compound & space group & case & functional & remark & result \\
\hline
gaseous Ga(O2CH)3 & - & name: tris(formato)gallium & binary-encounter-Bethe (BEB) theory on Hartree-Fock orbitals with an ωB97M-V threshold & not checked against measurements & 100 eV total electron ionisation (EI) cross-section 15.1 Å²; 200 eV total electron ionisation (EI) cross-section 13.3 Å²; 500 eV total electron ionisation (EI) cross-section 8.64 Å²; 1000 eV total electron ionisation (EI) cross-section 5.48 Å² \\
missing oxygen atom in amorphous In-Zn oxide with an In-to-Zn atomic ratio of 1:3 & - & averaged over O sites with 1 In + 4 Zn neighbours & r²SCAN & a learned potential made the glass; not checked against measurements & energy offset from the mean O site, q = +2 0.03 eV \\
the gas-phase dissociative ionization e⁻ + ZrCl2Br2 → ZrCl2Br⁺ + Br + 2 e⁻ & - & - & PBE0-D3(BJ)//ωB97X-D3(BJ) & not checked against measurements & thermochemical reaction threshold ΔE(0 K) 11.95 eV \\
gas-phase dissociative ionization e⁻ + HfCp(NH2) → HfCp + NH2⁺ + 2 e⁻ & - & - & B2GP-PLYP-D3(BJ)//ωB97X-D3(BJ) & not checked against measurements; spin-contaminated & thermochemical reaction threshold ΔE(0 K) 15.61 eV \\
LuAuIn & P-62m & r2SCAN-relaxed structure & LAK & - & a-axis ρ₀λ figure of merit in the constant-mean-free-path approximation 64.9 ×10⁻¹⁶ Ω m²; (ρ₀λ)_c, constant mean free path 10.7 ×10⁻¹⁶ Ω m²; ρλ (constant λ, from direction-averaged σ) 24.1 ×10⁻¹⁶ Ω m² \\
the gas-phase dissociative ionization e⁻ + Co(allyl)(CO)2 → Co(allyl)(CO) + CO⁺ + 2 e⁻ & - & - & r2SCAN-D4//ωB97X-D3(BJ) & not checked against measurements; the double hybrid and the other functionals disagree & thermochemical reaction threshold ΔE(0 K) 15.98 eV \\
gaseous Hf(NMe2)2(OiPr) & - & name: bis(dimethylamido)(isopropoxo)hafnium & ωB97M-V//ωB97X-D3(BJ) & - & Hf 5d AO contribution to the excess-electron MO (optimized anion) 44 %; Hf 6s AO contribution to the excess-electron MO (optimized anion) 42 %; weight of the relaxed anion's excess-electron orbital outside the span of the occupied free-atom shells 8 %; r.m.s. radius of the attached electron's orbital in the geometry-optimised anion 2.4 Å \\
NH₃ on unpassivated, bare Ni(111) & - & adsorbed as the whole molecule, 1.20 per square nanometre & rev-vdW-DF2 & - & shortest N(adsorbate)-Ni(surface) bond length 2.01 Å \\